Simulation summary

## amorphous SiO2 with 4.1 OH per nm², reaction BuSH → SBu* + H* (by S-H scission, opening one of the surface's Si-O bonds; BuSH = butanethiol), 1.45 nm² cell, gas at 10 Pa
transition-state theory on HSE06-D3(BJ)//r2SCAN+rVV10 results
remark: r2SCAN+rVV10 missed its lab check on sticking probabilities; a lower path may exist; one patch of a glass that a learned potential made; the product can fall back, so it assumes a further step that takes 1 s; the slab has a lower form; with estimated vibrations
log10 of the net turnover frequency in s⁻¹ at 150 °C, neglecting competing reactions: -10.8
log10 of the net turnover frequency in s⁻¹ at 250 °C, neglecting competing reactions: -11.5
log10 of the net turnover frequency in s⁻¹ at 350 °C, neglecting competing reactions: -12.0
log10 of the net turnover frequency in s⁻¹ at 450 °C, neglecting competing reactions: -12.3